First-principles data

| Crystal | Space group | System | measured | Functional | Calculated band gap [eV] |
|---|---|---|---|---|---|
| V8CrW3 | No. 12 | - | - | HSE06 | 0.00 |
| YZnPb | No. 194 | - | - | r²SCAN+SOC | 0.00 |
| 3R-WS2 | No. 160 | +1% axial strain in the [1-100] direction | unstrained WS2 (3R, R3m): optical gap 2.07 eV | HSE06+D3 | 1.70 |
| Mo2NbSnS8 | Amm2 | -2.4% uniaxial strain along [001], other dimensions held | - | r²SCAN | 0.00 |